Within r2SCAN ΔSCF on r2SCAN+rVV10 geometries, an O atom (in C4H10AlO; bonded to C and Al, and to Hf of the surface) of the adsorbed product of the step O-H* + AlMe2(OiPr) → O-AlMe(OiPr)* + CH4 on hydroxylated monoclinic (-111) HfO2 with surface densities of 2.3 × 10¹⁴ cm⁻² terminal OH, 2.3 × 10¹⁴ cm⁻² bridging OH and 2.3 × 10¹⁴ cm⁻² H2O (θ = 0.76 nm⁻²) (remark: its lab check passed, but had no case like this; the product may have lower forms) is found to have an O 1s core ionization energy (relative to the vacuum level of the surface with no adsorbate, calibrated using one experimental peak) of 536.53 eV, a ΔBE(O 1s) vs. the substrate peak of 1.79 eV, an O 1s XPS shift due to initial-state effects, measured from the substrate's own peak of 0.84 eV and a core-hole screening contribution to the O 1s BE shift relative to the substrate signal of 0.95 eV.